Calculated properties

According to r2SCAN meta-GGA, InAs (F-43m) with 6.25% of the In atoms replaced by Pb (1.1×10²¹ cm⁻³) (r2SCAN+rVV10-optimized lattice of the undoped material, ordered uncharged dopants) (remark: not checked against measurements) has a mean lattice strain Δa/a on cell relaxation of 0.490 %, a doping-induced linear strain coefficient β (ε = βN) of 4.41 Å³ and a calculated bandgap variation arising from impurity-induced lattice strain alone of -0.081 eV.

At the LAK on r2SCAN geometries level, a Zn atom (bonded to 4 O at 1.93 to 2.19 Å) in amorphous In-Ga-Zn-O (In:Ga:Zn = 10:1:1) (defect-free, melt-quenched sample 7) (remark: such values missed their lab check; a learned potential made the glass) shows a ⁶⁷Zn NQCC (C_Q) of 26.9 MHz.